Calculations on sudburyite (palladium antimonide) (P63/mmc, #194) (external pressure of 4 GPa) with SCAN yield a density of states within about 0.2 eV of the Fermi level of 0.415 states/eV per atom and a mean Fermi velocity of 8.097 10⁵ m/s.